Computed values

At the WC level, CuAl7 (C2/m) shows a density of states within about 0.2 eV of the Fermi level of 0.373 states/eV per atom. According to LDA, the hafnium indium nitride Hf2InN (P63/mmc) has a density of states within about 0.2 eV of the Fermi level of 0.360 states/eV per atom. At the r2SCAN level, the strontium palladium phosphide SrPdP (I41md) (uniaxial [100] strain of -1.5%) shows a density of states within about 0.2 eV of the Fermi level of 0.411 states/eV per atom, an energy relative to the unstrained cell of 1.424 meV/atom and a uniaxial stress, positive in tension of -1.385 GPa. At the HSE12+SOC level, TaNb3C2P2 (P3m1) shows a density of states within about 0.2 eV of the Fermi level of 0.258 states/eV per atom. According to r²SCAN+rVV10, the Ni-Ag compound NiAg8 (I4/mmm) has a density of states within about 0.2 eV of the Fermi level of 0.312 states/eV per atom. At the HSE06 level, the W-Ni compound WNi2 (Immm) shows a density of states within about 0.2 eV of the Fermi level of 0.389 states/eV per atom and a mean Fermi velocity of 6.321 10⁵ m/s. According to LDA, the Hf-Au-Al compound HfAu5Al (P4/mmm) (at the lattice parameters of HfPt5Al) has a density of states within about 0.2 eV of the Fermi level of 0.570 states/eV per atom. According to HSE06, D022 vanadium trialuminide (+0.5% isotropic strain within the (110) plane) has a density of states within about 0.2 eV of the Fermi level of 0.142 states/eV per atom, an energy relative to the unstrained cell of 0.758 meV/atom and a mean in-plane stress, positive in tension of 1.677 GPa. At the LDA level, the hafnium palladium silicide Hf2PdSi2 (Immm) (at 4.5 gigapascals) shows a density of states within about 0.2 eV of the Fermi level of 0.522 states/eV per atom. According to PBEsol, the Ta-Al-W compound Ta4AlW5 (P4/mmm) (+1% isotropic strain within the (001) plane) has a density of states within about 0.2 eV of the Fermi level of 0.692 states/eV per atom, an energy relative to the unstrained cell of 3.642 meV/atom and a mean in-plane stress, positive in tension of 4.040 GPa. According to v2-sregTM, the strontium gold phosphide SrAu4P2 (R-3m) has a density of states within about 0.2 eV of the Fermi level of 0.186 states/eV per atom. According to r2SCAN, InGa3BBi5 (R3m) (at the lattice parameters of InGa3BSb5) has a density of states within about 0.2 eV of the Fermi level of 0.089 states/eV per atom.